Computed values

a-InGaZnO4 obtained at a quenching rate of 3 K ps⁻¹, Zn atom (bonded to 4 O; 2.64 Å from the defect) at an O vacancy holding one H (charge -1; as H on metal; the missing O was bonded to 2 In and 1 Ga; nearest metals Ga at 1.5 Å, In at 1.8 Å, In at 2.3 Å, Zn at 3.1 Å and Zn at 3.2 Å); HSE06 on r2SCAN geometries (remark: such values missed their lab check; a learned potential made the glass; it may ionize in a larger cell; metals trap two of the electrons, and in HSE06 such forms are almost never as stable as charge +1); ⁶⁷Zn quadrupole coupling C_Q (eQV_zz/h): -22.0 MHz